Computed values

formula & space group & case & functional & remark & result \\
\hline
Ti2HfC & Cmmm, no. 65 & - & HSE06 & - & mean density of states in a window of roughly ±0.4 eV centred on E_F 0.544 states/eV per atom \\
MoW3Se7Te & Pm, no. 6 & neutral Te antisite on the Se site (site 6 of 7), 24 atoms per supercell, pure elements as reference & optB88-vdW & doubtful: it includes the strain energy of another functional's geometry & formation energy E_f 0.96 eV \\
La2ZnIn & P4/mmm & (110) surface, 5.3 Å film & r2SCAN+SOC & doubtful: the cells may differ in a second way, such as a distortion that only some of them made, so their differences needn't come from the stated change & mean density of states in a window of roughly ±0.2 eV centred on E_F 1.191 states/eV per atom \\
AgHfGe2 & P4/nmm, no. 129 & Sn-on-Ge substitution (next to 4 Ge and 4 Hf), 1/16 substitution & HSE06 & doubtful: it includes the strain energy of another functional's geometry & energy of substitution 0.32 eV \\